DFT results

monoclinic HfO2 in P21/c, (001) surface, 13.2 Å film by PBE => ionization potential (IP) 7.04 eV
Li2TiO3 in C2/c by PBEsol => volume per atom 8.5 Å³ per atom
layered hexagonal AlN in P6_3/mmc, (10-10) slab, 11.5 Å film by PBE+D3(BJ) => EA 2.91 eV [observed: AlN (wurtzite, P63mc): electron affinity = 1.9 eV (298 K)]
TlGaSSe in P-6m2, arsenic on the sulfur site, 1 in 8 by rVV10 (remark: doubtful) => net spin magnetisation per cell 0.330 μB, maximum site-projected spin moment 0.031 μB
Cs2Ni2PdSe4 in C2/m by PBE => formation energy -0.70 eV per atom
HfSnSe4 in P-3m1, chlorine on the selenium site (next to 3 Hf), 1 in 16 by WC (remark: doubtful) => net spin magnetisation per cell 0.333 μB, maximum site-projected spin moment 0.070 μB
Cd4Se2TeS in Pm by PBE => alloy formation enthalpy from the R3m parent compounds Cd2SeTe and Cd2SeS 10.02 meV per atom
ThGe2 in I41/amd, (110) surface, 5.7 Å film by PBEsol => surface energy σ 0.93 J m-2
W4Mo in R-3m, (0001) surface, 18.2 Å film by MACE-MPA-0 (machine-learned potential) => surface energy σ 3.92 J m-2
SnSi2CGe2 in Cm, (010) slab, 7.4 Å film by PBEsol+D3(BJ) => EA 4.35 eV
Sr2CuO4 in I4/mmm, (001) slab, 12.2 Å film by PBEsol => calculated E_gap 0.00 eV
PbSi5 in P3m1, antimony on the lead site, 1 in 4 by r²SCAN => average DOS within approximately ±0.4 eV of the Fermi level 0.162 states/eV per atom
InGaSe2, freestanding sheet by PBEsol => unit cell dimension a 3.862 Å, cell length b 20.12 Å, mean distance to the closest neighbouring atom 2.521 Å, vertical distance between the top and bottom atoms 5.277 Å, average distance between Ga and its 4 nearest neighbours 2.491 Å
HfNbN2 in C2/m, (010) slab, 4.6 Å film by r²SCAN => workfunction 3.97 eV
Mg6ZnS7 in R-3m, aluminum on the magnesium site (site 2 of 3), 5.56% Al by B3LYP => calculated energy separation between the highest filled and lowest empty states 0.000 eV
K2S in Fm-3m, (111) slab, 12.9 Å film by r²SCAN => ionization potential (IP) 3.33 eV